Simulation summary

* rutile TiO<sub>2</sub> (P4<sub>2</sub>/mnm), Ti self-interstitial: HSE06 hybrid DFT (remark: further charges may be stable) ε(4+/3+) − E<sub>v</sub> 2.95 eV, E<sub>c</sub> − ε(4+/3+) 0.45 eV, ε(3+/2+) − E<sub>v</sub> 3.15 eV, E<sub>c</sub> − ε(3+/2+) 0.26 eV
* AgMg<sub>2</sub>InSe<sub>4</sub> (Cm), Zn substitutional on In: r²SCAN+rVV10 with HSE06 band edges (remark: further charges may be stable) ε(0/1−) − E<sub>v</sub> 0.42 eV, E<sub>c</sub> − ε(0/1−) 0.74 eV